Simulation summary

According to r²SCAN, harmonic, RaAcPt2 (space group P21/m) has a lowest zone-centre optical mode frequency calculated with r2SCAN (negative if imaginary) of 42 1/cm, a r2SCAN wavenumber of the highest optical mode at Γ excluding the non-analytical term of 112 1/cm, a min. cell-doubling phonon freq. (r2SCAN, imaginary as negative) of 22 1/cm, a r2SCAN imaginary soft-mode frequency (most negative value, 0 if none) of 0 1/cm, a phonon cutoff frequency from r2SCAN of 116 1/cm and a ⟨ωph⟩ (r2SCAN) of 67 1/cm.
At the r2SCAN meta-GGA level, Tl2Te3 (space group Pnma, No. 62) (remark: without LO-TO splitting) shows a maximum zone-center phonon frequency (no LO-TO splitting) of 149 1/cm.
At the r2SCAN meta-GGA level, Ca3Cu8Sn4 (space group P6_3mc, No. 186) shows a theoretical density of 6.67 g/cm3, an E_hull (compound itself excluded from the hull) of 5 meV per atom, an E_coh per atom of 3.67 eV per atom and a N(EF) of 0.37 per eV per atom.
At the r2SCAN meta-GGA level, BaHg2 (space group P6/mmm, No. 191) shows a formation energy from the elements of -0.59 eV per atom.
At the r2SCAN meta-GGA level, NaGaBrCl3 (space group Cm, No. 8) shows a high-frequency relative permittivity of 2.76.
According to r2SCAN meta-GGA, hcp Mo has a net spin moment of 0.00 μ_B/atom.
At the rev-vdW-DF2 level, CdGa2I2Br6 (space group P-3, No. 147) shows a formation energy from the elements of -0.67 eV per atom.
According to the Bethe-Salpeter equation (on r²SCAN's bands), fluorite ThO2 has a total oscillator strength f_tot of the first bright exciton of 1.34 per nm³, an exciton singlet–triplet splitting of 234.9 meV, a Bethe-Salpeter binding energy Eb of the first singlet exciton of 0.630 eV and an E(first bright exciton) − E(S1) of 183 meV.